First-principles data

monoclinic HfO2 (P21/c), Lu on Hf's site next to W on Hf's site, charge +1, atom: W with 7 O at 1.86 to 2.21 Å, part of the defect by PBEsol ΔSCF on r2SCAN geometries (remark: such values missed their lab check, which had only other elements) → W 4f BE shift referenced to the tungsten-on-hafnium defect with charge +2 -0.27 eV